Q: What does r2SCAN+SOC give for trigonal ZrMoSi₂C₄ (P3m1)?
A: The density of states N(E) averaged over approximately E_F ± 0.2 eV is 0.253 states/eV per atom.